First-principles data

With RPBE ΔSCF on r2SCAN+rVV10 geometries, we obtain for a surface Ta atom (bonded to H and 10 Ta; level with the adsorbate-free surface's top heavy atom; one of 3 alike) beside reacted GeH4 (split into GeH (on Ta) and 3 × H (on Ta)) on bare Ta(110) slab (surface concentration Γ = 0.81 nm⁻²) (remark: its lab check passed, but had no case like this; other products may be lower) a core-level Ta 4f7/2 binding energy (from the Fermi level, calibrated to one measured line) of 21.86 eV and a core-level Ta 4f7/2 binding-energy shift (relative to the substrate's own line) of 0.29 eV.